Computed values

near-interfacial V_O with a neighboring 2 O → 2 N substitution in the a-SiO2/a-InGaZnO4 stack (model 2), 2.3 Å into the amorphous InGaZnO4 from interface 1; TASK (remark: one site in one model; the glass itself may hold the carrier; involves a charge at which two N have bonded as N2 or its anion; the defect moves or rebonds away from this site; an unsure charge correction; its depth differs with its charge; the same calculation in HSE06 missed its lab check); transition level above valence band of amorphous InGaZnO4 (+6/+5) 1.48 eV